Simulation summary

Task: estimate the RPBE on r²SCAN geometries result for vacancy-mediated tungsten diffusion in hexagonal Pd$_2$Si (P$\bar{6}$2m, No. 189) (occupying the Pd lattice site, associated with a missing Pd atom) (remark: not checked against measurements; activation energies built on it missed their lab check).
Answer: migration barrier (along [001]) 1.42 eV, upper bound on the migration barrier (in all three dimensions) 1.87 eV and top of the highest hop in which the guest moves (above the lowest guest-vacancy pair) 1.42 eV

Task: estimate the PBEsol on HSE06 geometries result for Ca on Al's site next to Mg on Al's site in wurtzite AlN (P63mc) (charge 0, spin 1, about Cs symmetry, nucleus: N with 2 Al at 1.87 Å, 1 Mg at 2.06 Å and 1 Ca at 2.25 Å, 3.77 Å from the atom with the most spin) (remark: the ground state is unsure).
Answer: isotropic ¹⁴N hyperfine coupling a 6.81 MHz, axial ¹⁴N hyperfine coupling b (A∥ = a + 2b) 12.9 MHz, quadrupole coupling eQVzz/h of ¹⁴N 4.00 MHz and net spin on the atom (in its Voronoi cell) 0.559 electrons

Task: estimate the PBEsol ΔSCF on HSE06 geometries result for an Al atom (bonded to 4 O at 1.72 to 1.90 Å and 1 Cl at 2.43 Å; bonded to the added Cl; 0.8 Å into the amorphous Al2O3 from the interface) at an O vacancy with added Cl (charge +1; 2.1 Å into the amorphous Al2O3 from the interface) in a stack of amorphous Al2O3 on bixbyite In2O3(001) (remark: atoms' shifts narrowly missed their lab check; one small model of the interface; includes a wider rearrangement of the stack; the frozen core made Al's shifts 12% off in test molecules).
Answer: core-level Al 2p binding-energy shift (relative to the mean line inside the amorphous Al2O3 without the defect) -0.50 eV, initial-state part of the Al 2p shift (relative to the mean line inside the amorphous Al2O3 without the defect) -0.24 eV and final-state (screening) part of the Al 2p shift (relative to the mean line inside the amorphous Al2O3 without the defect) -0.26 eV

Task: estimate the r²SCAN+rVV10 on rev-vdW-DF2 geometries result for an ordered monolayer of the carboxylic acid C19H38O2 (R-COOH → RCOO* + H*, R = octadecyl, H* on a surface anion) on pristine (001) facet of monoclinic-phase ZrO$_2$ (2.48 × 10¹⁴ molecules/cm², 2 per cell) (remark: not checked against measurements; the surface may rebuild to a lower form; includes a rearrangement of the surface).
Answer: reaction energy per molecule (from the uncoated surface and the gas, negative if favourable) -4.04 eV

Q: What does r2SCAN give for the recoil ejection of HfF4 from the surface of rearranged form of fluorinated monoclinic HfO2(-111), with F, then modified (O replaced by 2 F: 4.6 per nm²) (outward kick normal to the surface on all of HfF$_4$ including shared ligands, 2 Hf-F and 2 F-Hf bonds to the surface, Hf 1.26 Å below the highest atom, A = 1.31 nm², T = 0 K)?
A: The mean length of its Hf-F bonds to the surface (before the kick) is 2.14 Å, the mean length of its F-Hf bonds to the surface (before the kick) is 2.12 Å, the mean Hf-F bond length within the group (before the kick) is 1.96 Å, the total Bader charge of the group (before the kick) is 0.04 e, the Bader charge of the kicked Hf (before the kick) is 2.77 e and the mean Bader charge of the F bonded to it (before the kick) is -0.73 e.

Q: What does ωB97X-D3(BJ) give for the gas-phase protolysis BBr2NH2 + NH3 → BBr(NH2)2 + HBr?
A: The activation entropy at 298 K and 1 bar (from separated reactants, singlet path) is -143.3 J/(mol K) and the zero-point contribution to the activation enthalpy (from separated reactants, singlet path) is 8.3 kJ/mol.

Task: estimate the r²SCAN+rVV10 result for interstitial H near the interface of amorphous HfO2 on monolayer WSe2 (0.3 Å into the monolayer WSe2 from interface 1, bonded to 1 O at charge +1, bonded to 1 Hf at charge -1) (remark: one site in one model; the same calculation in HSE06 missed its lab check).
Answer: effective correlation energy U (charge 0) -2.83 eV

Q: What does r²SCAN+rVV10 on r²SCAN geometries give for aluminum interstitial in amorphous La$_2$Hf$_2$O$_7$ (charge q = +1, E$_F$ − E$_{VBM}$ = E$_g$/2, mean of the per-cell minimum-energy sites) (remark: not checked against measurements; a learned potential made the glass; charge or spin leaves the guest in some cells)?
A: The solution energy (against bulk Al) is -0.69 eV and the solution energy (against a free Al atom) is -4.43 eV.

Q: What does ωB97M-V//ωB97X-D3(BJ) (ωB97X-V for some structures) give for the gas-phase oxidative addition Ru(PhEt) + H2S → RuH(PhEt)(SH) (PhEt: ethylbenzene)?
A: The Eckart tunneling factor at the highest transition state (100 °C, triplet path) is 1, the Eckart tunneling factor at the highest transition state (200 °C, triplet path) is 1, the Eckart tunneling factor at the highest transition state (300 °C, triplet path) is 1 and the Eckart tunneling factor at the highest transition state (400 °C, triplet path) is 1.

Q: What does ωB97X-D3(BJ) give for the transition state of the gas-phase ligand exchange TaH(CH3)2Cl2 + BH3 → TaH2(CH3)Cl2 + BH2CH3 (singlet path, step 2 of 2)?
A: The Ta-C distance (bond that the reaction breaks) is 2.48 Å, the Ta-C Mayer bond order (bond that the reaction breaks) is 0.36, the B-H distance (bond that the reaction breaks) is 1.27 Å, the B-H Mayer bond order (bond that the reaction breaks) is 0.62, the Ta-H distance (bond that the reaction forms) is 2.01 Å and the Ta-H Mayer bond order (bond that the reaction forms) is 0.33.

Q: What does TASK give for a vacancy on the Ge site near the interface of HfO$_2$/SiO$_2$ on Si$_{0.5}$Ge$_{0.5}$(001) pseudomorphic to Si (Si$_{0.5}$Ge$_{0.5}$ side of interface 1 (upper (001) face, against SiO$_2$), 1.7 Å deep, coordinated by 4 Si) (remark: one site in one model; includes a wider rearrangement of the stack; the same calculation in HSE06 missed its lab check)?
A: The transition level above valence band of Si0.5Ge0.5 (0/-1) is 0.11 eV.

Q: What does HSE06 give for Mo on Ge's site in diamond-cubic Ge (Fd-3m) (at the measured lattice, charge 0, spin 1, about Td symmetry, nucleus: Ge with 3 Ge at 2.45 Å and 1 Mo at 2.49 Å, 2.49 Å from the atom with the most spin, mean of 4 alike)?
A: The net spin on the atom (in its Voronoi cell) is -0.022 electrons, the net s spin on the atom (in its PAW sphere) is -0.011 electrons, the net p spin on the atom (in its PAW sphere) is -0.044 electrons and the net d spin on the atom (in its PAW sphere) is 0.011 electrons.

Q: What does r²SCAN+rVV10 on r²SCAN geometries give for iridium interstitial in amorphous ZrO$_2$ (charge q = +2, E$_F$ − E$_{VBM}$ = E$_g$/2, mean of the per-cell minimum-energy sites) (remark: not checked against measurements; a learned potential made the glass)?
A: The solution energy (against bulk Ir) is 2.52 eV and the solution energy (against a free Ir atom) is -5.06 eV.

Q: What does r2SCAN give for B substituting for Ga at the Sb core of a 90° Shockley partial in cubic GaSb (F$\bar{4}$3m, No. 216) (Burgers vector 1/6⟨112⟩, line along ⟨110⟩, glide plane (111), core structure: glide set, with the double-period reconstruction, one defect per 17.3 Å of line) (remark: this method missed its lab check in Si)?
A: The binding energy to the dislocation (positive if they attract, Fermi level 0.07 eV above the valence band) is 0.34 eV and the binding energy to the dislocation (positive if they attract, Fermi level 0.35 eV above the valence band) is 0.66 eV.

Q: What does G0W0@ωB97X-D3(BJ)//ωB97X-D3(BJ) give for gaseous Si(OH)2 (name: dihydroxosilicon)?
A: The binding energy of occupied level 1 (counted from the highest, with levels of like energy grouped) is 9.8 eV, the binding energy of occupied level 2 (counted from the highest, with levels of like energy grouped) is 12.5 eV, the binding energy of occupied level 3 (counted from the highest, with levels of like energy grouped) is 13.6 eV, the binding energy of occupied level 4 (counted from the highest, with levels of like energy grouped) is 13.6 eV, the binding energy of occupied level 5 (counted from the highest, with levels of like energy grouped) is 14.6 eV and the binding energy of occupied level 6 (counted from the highest, with levels of like energy grouped) is 18.1 eV.

Task: estimate the RPBE on r²SCAN+rVV10 geometries result for a zero-bias junction of FE HfO$_2$(001) (Pca2_1) with Ti-terminated TiN(111) on both sides (8 cation planes thick, rock-salt TiN strained to fit the film, abrupt single-domain model, polarization counted from cubic fluorite, with 1/2 O added for each outermost cation at its top interface, polarized toward the top interface) (remark: not checked against measurements; includes any change in the interface's reconstruction).
Answer: energy change from the stoichiometric interface (relative to O2 at 0 K, uncorrected) -4.67 eV per O added

Task: estimate the r²SCAN+rVV10 result for GaN (10$\bar{1}$0) slab with every top Ga bonded to one OH and every top N to one H, plus 8.1 adsorbed HF per nm² (in-plane supercell area: 0.99 nm2) (remark: a rebuilt layer, which a real surface needn't reach).
Answer: number of broken back bonds in the cell 6

Task: estimate the transition-state theory on r²SCAN+rVV10 result for a single Ir adatom at a B-type step on Ir(111) with Al in every other edge site (remark: this method missed its lab check on barriers; the adatom is metastable, as it's lower once it enters or rearranges the surface; the program warned about an electronic state; the added element's arrangement is assumed; the prefactor is assumed, and may be tenfold off).
Answer: rate per path of descending the step by exchange (25 °C) 2.8e+09 s⁻¹, rate per path of descending the step by exchange (100 °C) 1.1e+10 s⁻¹ and rate per path of descending the step by exchange (250 °C) 5e+10 s⁻¹

Task: estimate the r²SCAN with HSE06 band edges result for interstitial C in β-Ga2O3 (C2/m) (in the growth that favours it most, with chemical potentials relative to the elements of 0 eV for C) (remark: a lower state may be missing; not checked against measurements).
Answer: formation energy with Fermi level at valence band top (charge -1) 8.67 eV and formation energy with Fermi level at valence band top (charge -2) 12.49 eV

Task: estimate the HSE06 on r²SCAN geometries result for InSb (F-43m) with Si on 6.25% of the Sb sites (9.0×10²⁰ cm⁻³) (periodic array of neutral dopants, at the undoped r2SCAN+rVV10 lattice, no spin-orbit coupling) (remark: this method missed its lab check).
Answer: rise of the absorption edge (undoped host with as many holes in rigid bands) 0.608 eV, optical effective mass (undoped host with as many holes in rigid bands) 0.393 m_e and unscreened plasma energy (undoped host with as many holes in rigid bands) 1.78 eV

Q: What does HSE06 + transition-state theory with r²SCAN prefactors give for hydrogen interstitial defect in amorphous In-Ga-Mg oxide of metal composition In:Ga:Mg = 1:1:1 (remark: a learned potential made the glass; the activation energy is too high, to judge by measurements on In-Ga-Zn oxides)?
A: The standard deviation over samples of the activation energy of the defect's diffusivity (charge +1, 100 to 400 °C) is 0.34 eV.

Task: estimate the vdW-DF2 result for O2 adsorbed on bare Ni(100) (coverage 1.04 per nm², reacted: split into 2 × O (on Ni), 1 O-O bond opened) (remark: the same calculation in r2SCAN+rVV10 missed its lab check; other products may be lower).
Answer: reactive adsorption energy from the gas (negative if exothermic) -5.09 eV

Task: estimate the r²SCAN+rVV10 result for Ti(OiPr)4 adsorbed on chlorinated rutile TiO2(110), with 2.6 terminal Cl and 2.6 bridging Cl per nm² (coverage 0.44 per nm², intact) (remark: partly dissociated, with a bond stretched by over 18%; a bond of the surface opens).
Answer: shortest bond from adsorbate Ti to surface Cl 2.67 Å, shortest bond from adsorbate O to surface Ti 1.90 Å, largest change in Ti-O bond length on adsorption 0.445 Å, largest change in C-O bond length on adsorption 0.080 Å and largest change in C-H bond length on adsorption -0.021 Å

Q: What does r2SCAN give for an In atom (bonded to 5 O; 3.93 Å from the defect) at interstitial H (charge -1; as H on metal; nearest metals Zn at 1.7 Å, In at 1.9 Å, Zn at 2.2 Å, Zn at 3.3 Å and Zn at 3.3 Å) in amorphous In-Ga-Zn oxide (In:Ga:Zn = 5:1:6) (remark: such values missed their lab check, which had only other elements; a learned potential made the glass; usually not the lowest form at this charge)?
A: The quadrupole coupling C_Q of ¹¹⁵In is 200 MHz and the field-gradient asymmetry η is 0.46.